crystal	symmetry	system	functional	formation energy per atom [eV per atom]	experiment
PdBi	P21/c	-	r2SCAN	-0.26	-
ScFe3Si2	P6/mmm, no. 191	-	r2SCAN	-0.47	-
ZrTi3In2N2	P3m1, no. 156	-	r2SCAN	-1.19	-
La4Cu3Sb8	I-42m	-	r2SCAN	-0.88	-
Pu2AlSi2	Immm, no. 71	-	r2SCAN	-0.56	-
Li4CuGa3	P-4m2, no. 115	-	r2SCAN	-0.34	-
ThNF	R-3m, no. 166	-	r2SCAN	-3.13	-
Sc2AsS	I41/amd, no. 141	-	r2SCAN	-1.88	-
Ag2CdGeTe3S	Cm, no. 8	-	HSE06	-0.29	-
Ag2BeSnSe4	I-4, no. 82	-	r2SCAN+rVV10	-0.43	-
FeB-type HfB	Pnma	-	r2SCAN	-0.80	HfB (phase not stated): formation enthalpy -47 kcal/mol (298 K)
KAsTeO6	Imma	no spin	r2SCAN	-1.37	-